Computed values

| crystal | symmetry | system | method | remark | highest zone-center phonon frequency [cm⁻¹] |
|---|---|---|---|---|---|
| tetragonal bismuth tantalate | I41/a, no. 88 | - | r2SCAN+D3(BJ)-ATM | without LO-TO splitting | 810 |
| rhombohedral ordered PbS0.8Te0.2 | R-3m, no. 166 | +2% biaxial strain in the (11-20) plane | DFT-HSE06 | without LO-TO splitting | 227 |
| monoclinic Cd2Si2PSbAs2 | C2, no. 5 | - | DFT-PBEsol | without LO-TO splitting | 446 |
| Hg2ZnSe3 | P3m1 | at 2 GPa | CHGNet 0.3.0 (machine-learned potential) | doubtful: it relaxed to a cell whose proportions differ from the given one's by over 8%; without LO-TO splitting | 183 |